First-principles data

gallium mononitride (GaN), point defect Fe_i, in the lowest form on its migration path; HSE06 hybrid DFT (remark: the supercell may bias an open shell's anisotropy; not checked against measurements); minimum principal component of the elastic dipole tensor, charge state +2, Fermi level at the valence band maximum (positive for expansion): 13.5 eV; intermediate principal value of the force dipole tensor (elastic dipole, positive for dilation of the crystal) in the +2 charge state, EF at the valence band top: 18.8 eV; P_max(q = +2, EF = E_VBM), largest eigenvalue of the elastic dipole tensor (positive = expansion): 18.8 eV
monoclinic hafnium(IV) oxide (P2_1/c), point defect Ni_i, in the lowest form on its migration path; HSE06 hybrid DFT (remark: not checked against measurements); lowest principal value of the force dipole tensor at defect charge q = 0 (positive when it dilates the crystal): 3.3 eV; intermediate eigenvalue of the elastic dipole tensor in charge state 0 (positive for lattice expansion): 4.9 eV; largest eigenvalue of the defect force-dipole tensor at charge 0 (positive when the defect expands the lattice): 13.2 eV
A-type lanthanum sesquioxide, point defect Zr_i, in the lowest form on its migration path; HSE06 hybrid DFT (remark: not checked against measurements); minimum principal component of the elastic dipole tensor, charge state +4, Fermi level at the valence band maximum (positive for expansion): 13.5 eV; intermediate principal value of the force dipole tensor (elastic dipole, positive for dilation of the crystal) in the +4 charge state, EF at the valence band top: 15.4 eV; P_max(q = +4, EF = E_VBM), largest eigenvalue of the elastic dipole tensor (positive = expansion): 38.7 eV
β-gallium sesquioxide, point defect S_O, in its lowest form at each charge; r2SCAN meta-GGA (remark: not checked against measurements); lowest principal value of the force dipole tensor at defect charge q = 0 (positive when it dilates the crystal): 10.1 eV; intermediate eigenvalue of the elastic dipole tensor in charge state 0 (positive for lattice expansion): 12.6 eV; largest eigenvalue of the defect force-dipole tensor at charge 0 (positive when the defect expands the lattice): 17.4 eV